Simulation summary

We ran PBEsol ΔSCF on r2SCAN+rVV10 geometries on a surface Ni atom (bonded to 4 Si, and to Cl of the adsorbate; 0.2 Å above the adsorbate-free surface's top heavy atom; one of 2 alike) beside reacted WOCl4 (split into Cl3OW (on Ni and Si) and Cl (on Si)) on clean NiSi(010) surface (indexed in Pnma with b as the shortest axis) (coverage 0.89 per nm²) (remark: its lab check passed, but had no case like this; the thin slab distorts; the surface is metastable, as it has a lower form; its calibration, in a metal, may not carry over; other products may be lower) and found that its core-level Ni 2p3/2 binding energy (from the Fermi level, calibrated to one measured line) is 852.79 eV. We ran r2SCAN ΔSCF on r2SCAN+rVV10 geometries on a surface Ni atom (bonded to 6 Al and 4 Ni, and to C of the adsorbate; 0.1 Å below the adsorbate-free surface's top heavy atom; one of 2 alike) beside reacted hexafluorobutadiene (split into 2 × F (on Al) and C4F4 (on Al and Ni)) on clean NiAl(110) slab (coverage 1.08 per nm²) (remark: its lab check passed, but had no case like this; other products may be lower) and found that its core-level Ni 2p3/2 binding energy (from the Fermi level, calibrated to one measured line) is 852.80 eV, its core-level Ni 2p3/2 binding-energy shift (relative to the substrate's own line) is -0.07 eV, its initial-state part of the Ni 2p3/2 shift (relative to the substrate's own line) is 0.07 eV and its final-state (screening) part of the Ni 2p3/2 shift (relative to the substrate's own line) is -0.14 eV.